DFT results

Compound; Symmetry; Case; Theory; Remark; Density of states within about 0.2 eV of the Fermi level [states/eV per atom]
TaHf2S5Te; Cm, No. 8; -; r2SCAN+D3(BJ)+SOC; -; 0.325
Al2YbSi2; P-3m1, No. 164; (11-20) facet, 12.4 Å slab; MS-PBEl; doubtful; 0.051
CuAu2Sc3; P4/mmm, No. 123; (1 1 0) facet, 7.0 Å slab; BLYP; -; 0.944
SnIrHf; F-43m, No. 216; (1 1 0) facet, 6.7 Å slab; GGA-PBEsol; -; 1.057
Cr5Mn; C2/m; (110) surface, 10.6 Å film; DFT-LDA; -; 1.092
rock salt GaTe; -; (1 1 0) facet, 8.2 Å slab; r²SCAN; -; 0.372
Al8Mo2Nb; C2/m, No. 12; (1 0 0) facet, 4.5 Å slab; r2SCAN+D3(BJ)-ATM+SOC; -; 0.423
Ir3Hf2Mg; P4/mmm, No. 123; (1 1 0) facet, 4.4 Å slab; MGGAC; -; 0.577
TlSr; -; (110)-oriented film, thickness ~8 Å, Li replacing the outermost Sr atoms; WC; -; 0.737
Au3Lu; Pmmn, No. 59; (1 0 0) facet, 9.8 Å slab; HISS+SOC; doubtful; 0.333
Sc3NiAl5; P-62m; -; optB86b-vdW; -; 0.358
AlCuPt; F-43m, No. 216; (1 1 0) facet, 4.1 Å slab; HSE; -; 0.319